interstitial H in amorphous In-Ga-Zn oxide (In:Ga:Zn = 2:1:3), 162-atom sample no. 1 by r2SCAN + transition-state theory (remark: a learned potential made the glass; not checked against measurements) -> H/D diffusivity ratio, DH/DD, at 100 °C 1.6, H/D diffusivity ratio, DH/DD, at 200 °C 1.4, H/D diffusivity ratio, DH/DD, at 300 °C 1.3, H/D diffusivity ratio, DH/DD, at 400 °C 1.3
interstitial H in amorphous In-Ga oxide (In:Ga = 1:2), 180-atom sample no. 1 by r2SCAN + transition-state theory (remark: a learned potential made the glass; not checked against measurements) -> H/D diffusivity ratio, DH/DD, at 100 °C 1.7, H/D diffusivity ratio, DH/DD, at 200 °C 1.5, H/D diffusivity ratio, DH/DD, at 300 °C 1.4, H/D diffusivity ratio, DH/DD, at 400 °C 1.4
interstitial H in amorphous In-Zn oxide (In:Zn = 5:1), 174-atom sample no. 7 by r2SCAN + transition-state theory (remark: a learned potential made the glass; not checked against measurements) -> H/D diffusivity ratio, DH/DD, at 100 °C 2.2, H/D diffusivity ratio, DH/DD, at 200 °C 1.8, H/D diffusivity ratio, DH/DD, at 300 °C 1.6, H/D diffusivity ratio, DH/DD, at 400 °C 1.5
interstitial H in non-crystalline In-Sn oxide of metal ratio In:Sn = 9:1, structure 6, 153 atoms per cell by r2SCAN + transition-state theory (remark: a learned potential made the glass; not checked against measurements) -> H/D diffusivity ratio, DH/DD, at 100 °C 1.8, H/D diffusivity ratio, DH/DD, at 200 °C 1.5, H/D diffusivity ratio, DH/DD, at 300 °C 1.4, H/D diffusivity ratio, DH/DD, at 400 °C 1.3